DFT results

1. antipolar orthorhombic (Pbca) Hf0.5Zr0.5O2 with Si on 6.25% of the cation sites, clamped to the polar phase's (001) plane at +2% biaxial strain, in its own lowest orientation, one quasi-random Hf15Zr15Si2O64 cell: r2SCAN (remark: not checked against measurements) total energy minus that of the monoclinic film 118.0 meV per formula unit